Computed values

Crystal & Space group & System & Functional & Result \\
\hline
monoclinic CuAl$_6$ & C2/m, no. 12 & at 5 GPa & GGA-PBEsol & near-Fermi-level density of states (DOS, window half-width ≈ 0.2 eV) 0.338 states/eV per atom \\
rhombohedral WMoSi$_3$C$_5$ & R3m, no. 160 & -3% isotropic strain within the (0001) plane & vdW-DF-cx & near-Fermi-level density of states (DOS, window half-width ≈ 0.2 eV) 0.374 states/eV per atom \\
tetragonal Ba$_2$RuPbS$_6$ & P4/mmm, no. 123 & at 3 GPa & HSE & near-Fermi-level density of states (DOS, window half-width ≈ 0.2 eV) 0.154 states/eV per atom; largest local spin magnetic moment μ$_{spin}$ 2.130 μB \\
orthorhombic In$_2$B$_2$As$_3$P & Fmm2, no. 42 & - & BEEF-vdW & near-Fermi-level density of states (DOS, window half-width ≈ 0.2 eV) 0.024 states/eV per atom \\